1. Si(100)-2×1 fully covered by F-Si-Si-F dimers, one impact of a neutral 5 eV H atom, incident along the normal, aimed at a point 0.1 Å from the highest Si atom, on a line that passes 0.59 Å from F 1.5 Å above the top and 0.10 Å from Si at the top, slab at 0 K, at the moment of the greatest force on the projectile: r2SCAN molecular dynamics (remark: the total energy wasn't well conserved; one trajectory, not a mean) Ek(projectile) 1.32 eV
2. polar Pca2_1 Hf0.5Zr0.5O2(001) slab between the (110) faces of two rhodium electrodes shorted together, 8 cation planes thick, ordered alloy, fcc Rh strained to fit the film, abrupt single-domain model, polarization counted from cubic fluorite: LDA on r2SCAN+rVV10 geometries (remark: not checked against measurements) Ez in the film (+z along the out-of-plane polarization) 2.2 MV/cm
3. monoclinic HfO2 in P21/c, In on Hf's site next to Y on Hf's site, charge -1, spin 1/2, about C1 symmetry, nucleus: In with 7 O at 2.08 to 2.50 Å, part of the defect, 2.5 Å from the atom with the most spin: r2SCAN on HSE06 geometries (remark: this charge is never the stable one) ¹¹⁵In nuclear quadrupole coupling constant 147 MHz, site spin magnetisation (Voronoi-cell integration) -0.002 electrons
4. ZrC in No. 225, vacancy-mediated migration of Bi, on Zr's site, paired with a vacancy of Zr: r2SCAN Bader charge on Bi at the saddle point 0.56 e, magnetic moment of Bi at the transition state 0 μB, defect relaxation volume in the saddle-point configuration 14.9 Å^3, nearest bismuth-carbon distance at the transition state 2.43 Å
5. amorphous mixed oxide of indium, gallium and zinc in the atomic proportions 1:1:2, O atom (bonded to 2 In and 1 Ga; 2.69 Å from the defect) at an O vacancy holding one H (charge +1; as H on metal; the missing O was bonded to 2 In and 2 Zn; nearest metals Zn at 1.7 Å, In at 2.2 Å, In at 2.5 Å, Zn at 2.7 Å and Ga at 3.2 Å): LAK on r2SCAN geometries (remark: such values missed their lab check; a learned potential made the glass) ¹⁷O quadrupolar coupling constant C_Q 4.45 MHz
6. amorphous mixed oxide of indium, gallium and zinc in the atomic proportions 3:2:1, Ga atom (bonded to 5 O at 1.86 to 2.05 Å), defect-free, quenched sample 7: r2SCAN (remark: such values missed their lab check; a learned potential made the glass; the sign means little, as η is near 1) ⁷¹Ga C_Q -13.4 MHz, EFG asymmetry parameter η 0.90
7. 0.25 ML O(hcp)/Ru(0001) in the (2×2) phase, reaction Si2Cl6 → SiCl3* + SiCl3* (dissociative adsorption; SiCl3 = trichlorosilyl), 1.01 nm² cell: rev-vdW-DF2//r2SCAN+rVV10 (remark: not checked against measurements; a more strongly bound state lies off this path) E_ads before reaction (negative = bound) -1.35 eV
8. wurtzite GaN with Cr on 16.7% of the cation sites, stress-free, one quasi-random Ga40Cr8N48 cell: r2SCAN+rVV10 (remark: not checked against measurements) lattice constant a 3.194 Å, lattice constant c 5.146 Å
9. a-InZnO (In:Zn = 2:1), In atom (neighbours O at 2.06, 2.17, 2.17, 2.22 and 2.23 Å; H at 1.92 Å; nearest metal In at 2.97 Å; 1.92 Å from the defect) at interstitial H (charge -1; as H on metal; nearest metals In at 1.9 Å, In at 2.0 Å, In at 2.2 Å, In at 3.0 Å and Zn at 3.3 Å): LAK on r2SCAN geometries (remark: such values missed their lab check, which had only other elements; a learned potential made the glass; usually not the lowest form at this charge; includes a lasting rearrangement of the glass) C_Q(¹¹⁵In) -180 MHz, EFG asymmetry parameter η 0.32
10. gaseous TaF4(NiPr2), name: (diisopropylamido)tetrafluorotantalum: binary-encounter-Bethe (BEB) theory on Hartree-Fock orbitals with an ωB97M-V threshold (remark: not checked against measurements) Maxwellian electron-impact ionization rate coefficient at Te = 2 eV 2.1e-16 m³/s, Maxwellian electron-impact ionization rate coefficient at Te = 3 eV 2.1e-15 m³/s, Maxwellian electron-impact ionization rate coefficient at Te = 5 eV 1.8e-14 m³/s, Maxwellian electron-impact ionization rate coefficient at Te = 10 eV 1.2e-13 m³/s
11. an extra Cl atom in amorphous Ta50Si20N30, in one cell, at the most stable site, with nearby atoms Ta 2.54, Ta 2.60, N 2.72, Ta 2.77, Ta 2.87, N 2.88, Ta 2.88, N 2.92 Å away, without zero-point energy: r2SCAN (remark: not checked against measurements; a site's energy may be too low, if the glass itself settled; a most stable site has a host atom moved to another place, and a lower one may have been missed; a learned potential made the glass) E_sol (most stable site, per atom, vs. Cl2 gas) -0.06 eV
12. adsorbed O2 on Si–Ti-terminated C54-TiSi2(131) (lattice constants ordered a < b < c): detailed balance with unit sticking on r2SCAN+rVV10//rev-vdW-DF2 (remark: the same calculation in rev-vdW-DF2 missed its lab check on binding energies; some starts fell apart, so it may be short-lived) log10 of the desorption rate constant in s⁻¹ at 200 °C -16.1, log10 of the desorption rate constant in s⁻¹ at 300 °C -10.4, log10 of the desorption rate constant in s⁻¹ at 400 °C -6.4
13. the reaction CH3CH(CH3)N* → CH3C(CH3)N* + H* on Ni/Si-terminated NiSi(010) (axes b < a < c): harmonic transition-state theory on rev-vdW-DF2 (remark: this method missed its lab check on barriers) log10 of the forward rate constant in s⁻¹ at 200 °C 3.7, log10 of the forward rate constant in s⁻¹ at 300 °C 5.3, log10 of the forward rate constant in s⁻¹ at 400 °C 6.4, common logarithm of the rate constant of the back reaction in s⁻¹ per site, at 300 °C and unit coverages 4.9
14. bare β-Ga2O3(010) surface, reaction TiCl4 → TiCl3* + Cl* (dissociative adsorption), 1.37 nm² cell: r2SCAN+rVV10 (remark: not checked against measurements) product energy referenced to the separated reactants, at the energetically preferred site found -4.51 eV
15. wurtzite GaN in No. 186, defect pair of Fe replacing Ga and Zn replacing Ga (Fe_{Ga}–Zn_{Ga}), net spin 4 μB at charge 0 and 5 μB at charge -1, in a metastable form at charge 0: HSE06 (remark: such energies were too low in their lab check) vertical optical emission energy, conduction band to defect, charge 0 before capture 2.12 eV, vertical photoionisation energy for electron release from charge state -1 2.93 eV, vertical emission energy for radiative hole capture at charge state -1 0.28 eV, optical ionization energy (vertical) for hole detrapping from charge 0 1.09 eV
16. reaction Ta(CH3)3Cl2* → Ta(CH2)(CH3)2Cl2* + H* on Al-terminated Al3Ta(110) precovered with 7.2 CH3 per nm², 1.4 nm² cell: RPBE//rev-vdW-DF2 (remark: the layer has a lower arrangement that the search missed; a lower path may have been missed) saddle-point energy with respect to the gaseous reactant 3.12 eV
17. Mo3Al in No. 223, vacancy-mediated migration of Re, on Mo's site, paired with a vacancy of Mo: r2SCAN (remark: this method missed its lab check; an upper bound) activation energy of diffusion at a fixed vacancy concentration 3.41 eV
18. zincblende GaP, defect pair of Mg replacing Ga and O replacing P (Mg_{Ga}–O_{P}), in its lowest form at each charge: DD-r2SCAN (remark: not checked against measurements) lowest eigenvalue of the elastic dipole tensor in charge state 0 (positive for lattice expansion) -8.0 eV, second-largest principal component of the elastic dipole tensor for charge state 0 (positive if the defect expands the lattice) -8.0 eV, largest principal value of the elastic dipole tensor in charge state 0 (positive for lattice expansion) -6.2 eV
19. wz-ZnS with a cation-site Cd concentration of 16.7%, stress-free, one quasi-random Zn40Cd8S48 cell: r2SCAN (remark: not checked against measurements) longitudinal acoustic velocity along c (open circuit) 5.69 km s⁻¹
20. Ni2Si in No. 62, La replacing Ni (La_{Ni}), the lowest of the inequivalent sites: RPBE on r2SCAN geometries (remark: not checked against measurements) solution energy of La relative to bulk La and bulk Ni 3.77 eV
21. interstitial O near the interfaces of the Hf0.5Zr0.5O2/SiO2/Si(001) structure, 3.3 Å into the amorphous Hf0.5Zr0.5O2 from interface 3, the second interface of SiO2 with Hf0.5Zr0.5O2, bonded to 1 Hf + 2 Zr at charge -2, Fermi level at the VBM of Si, against O2 molecules: HISS (remark: one site in one model; includes a wider rearrangement of the stack; the defect moves or rebonds away from this site; not converged with the cell's size; not checked against measurements) ΔHf (q = -2) -2.33 eV
22. wurtzite AlN co-doped with B (12.5% of cation sites) and La (12.5% of cation sites), stress-free, one quasi-random Al36B6La6N48 cell, lowest unconstrained path found for polarization reversal in 48 formula units: r2SCAN+rVV10 volume per cation site at the transition state 22.89 Å^3, c/a ratio at the transition state 1.563, calculated band gap Eg (at the transition state) 2.68 eV
23. a-InZnO (In:Zn = 1:1), O atom (bonded to 2 In and 1 Zn at 1.87 to 2.28 Å), defect-free, quenched sample 6: r2SCAN (remark: such values missed their lab check; a learned potential made the glass) ¹⁷O quadrupolar coupling constant C_Q 4.28 MHz, EFG asymmetry parameter η 0.14
24. amorphous In-Ga-Zn oxide (In:Ga:Zn = 2:1:2), Ga atom (with a share of the trapped electrons; neighbours O at 1.86, 1.89 and 1.94 Å; nearest metal In at 2.69 Å; 1.48 Å from the defect) at an O vacancy with one H 3.2 Å away (charge -1; as H on metal; the missing O was bonded to 1 In, 1 Ga and 2 Zn; the metals nearest to the vacant site are Ga at 1.5 Å, In at 1.9 Å, Zn at 2.2 Å, In at 3.0 Å and In at 3.6 Å): r2SCAN (remark: such values missed their lab check; a learned potential made the glass; metals trap two of the electrons, and in HSE06 such forms are almost never as stable as charge +1; the sign means little, as η is near 1) ⁷¹Ga C_Q -15.3 MHz, EFG asymmetry parameter η 0.91